Calculated properties

aqueous conversion of [Cd(C6H5O2)(H2O)4]⁺ (distorted octahedral, singlet, ligand bound by 1 phenolic O and 1 phenolic OH, protonated at coordinated phenolic O) to [Cd(C6H5O2)(H2O)3]⁺ (trigonal bipyramidal, singlet, ligand bound by 1 phenolic O and 1 phenolic OH, protonated at coordinated phenolic O), balanced by liquid water; ligand, in any protonation state: catecholate
functional: PBE0-D3(BJ)/SMD//B3LYP-D4 with no outer waters
remark: not checked against measurements
standard Gibbs energy change at 25 °C: 6.2 kJ/mol

α-AlF$_{3}$(01$\bar{1}$2) with one extra AlF$_{3}$ formula unit, ligand transfer F* + SiI(CH3)3 → I* + SiF(CH3)3, which hands I to the added Al atom (originally bonded to 5 F), 1.92 nm² cell
functional: r²SCAN+rVV10
remark: the product has a lower form
length of the new I-Al bond in the product: 2.44 Å

Si(100)-(2×1):Cl with Cl–Si–Si–Cl dimers, F atom (in F2S, which has no bond to the surface; bonded to S; one of 2 alike) of reacted SF4 (split into F2S (with no bond to the surface) and 2 × F (on Si)), coverage 0.85 per nm²
functional: r²SCAN ΔSCF on r²SCAN+rVV10 geometries
remark: not checked against measurements; other products may be lower
initial-state part of the F 1s shift (relative to F bonded to S in gaseous SF4, a mean over 4 such atoms): -0.23 eV

amorphous In-Ga-Zn oxide (In:Ga:Zn = 1:3:6), O atom (of a hydroxyl; neighbours Zn at 1.97 Å (which has 4 O), Zn at 2.07 Å (4 O), In at 2.34 Å (6 O); H at 0.993 Å; 0.99 Å from the defect) at interstitial H (charge +1; as a hydroxyl; nearest metals Zn at 2.3 Å, Zn at 2.4 Å, Zn at 2.5 Å, Zn at 2.6 Å and In at 2.8 Å), 1 eV broadening, energy scale calibrated to ZnO's measured peak
functional: r²SCAN with half a core hole
remark: such values missed their lab check; a learned potential made the glass; includes a lasting rearrangement of the glass
onset of the O K-edge absorption (where the cross-section reaches 0.25 Mb): 533.66 eV
centroid of the O K-edge absorption (over 528 to 548 eV): 540.13 eV
peak energy of the O K-edge absorption (1st of 4 peaks): 536.1 eV
peak energy of the O K-edge absorption (2nd of 4 peaks): 539.9 eV
peak energy of the O K-edge absorption (3rd of 4 peaks): 543.9 eV
peak energy of the O K-edge absorption (4th of 4 peaks): 546.5 eV